Task: estimate the PET-MAD-S 1.6 (machine-learned potential) result for Mg2Zn3S4Se (R3m) (+4.5% biaxial strain in the (0001) plane).
Answer: cell volume per atom 22.7 Å3/atom

Q: What does PBEsol give for rhombohedral AuSbSe2 (R3m) (on the lattice of AuSbTe2)?
A: The mean nearest-neighbour distance is 2.684 Å and the average distance from the Se site to the atoms in its nearest-neighbour shell is 3.069 Å.

Q: What does RPBE+D3+U give for tetragonal holmium silver selenide (HoAgSe2) (I4_1/amd)?
A: The total magnetic moment per atom is 0.90 μ_B/atom.

Q: What does PBEsol give for KSe (P-62m)?
A: The ρ_calc is 2.920 g/cm3, the mean nearest-neighbour distance is 2.859 Å, the a-axis lattice constant is 8.887 Å, the cell parameter along the c axis is 5.889 Å and the average distance from the Se site to the atoms in its nearest-neighbour shell is 2.422 Å.

Task: estimate the r2SCAN result for Hf2CGe (Imm2).
Answer: cell volume per atom 15.3 Å3/atom

Task: estimate the r2SCAN result for tetragonal hafnium tungsten telluride (HfWTe8) (P422) (-2.25% biaxial strain in the (001) plane).
Answer: density of electronic states g(E) within roughly 0.2 eV on either side of the Fermi level 0.271 states/eV per atom

Task: estimate the revTPSS result for rhombohedral gallium aluminum phosphide (Ga3AlP4) (R3m) (+1.2% biaxial strain in the (0001) plane).
Answer: mh* (harmonic average over directions) 0.271 mₑ

Task: estimate the r2SCAN result for tetragonal intermetallic NbMoRu6 (P4/mmm) (+2% biaxial strain in the (001) plane).
Answer: cell volume per atom 14.6 Å3/atom

Task: estimate the PBEsol result for zinc-blende InAs (F-43m) (+2% uniaxial strain along [001]).
Answer: ρ_calc 5.555 g/cm3, mean nearest-neighbour distance 2.641 Å, d_min(As–first shell) 2.641 Å, d_max from As to its first coordination shell 2.641 Å and ⟨ε⊥⟩ -0.707 %
Experimentally, unstrained InAs (F-43m) has a density of 5.7 g/cm³.

Task: estimate the PBEsol result for hexagonal cesium tantalum sulfide (CsTaS3) (P6_3mc) (-1% biaxial strain in the (0001) plane).
Answer: strain energy per atom 0.739 meV per atom and average in-plane stress (tensile positive) -0.448 GPa

Q: What does LDA give for hexagonal intermetallic MgIn (P-6m2)?
A: The density of electronic states g(E) within roughly 0.2 eV on either side of the Fermi level is 0.415 states/eV per atom.

Task: estimate the PBE+D3(BJ) result for AlGaPAs (Pmc21) (+2.4% shear strain between [001] and [010]).
Answer: mh* (harmonic average over directions) 0.265 mₑ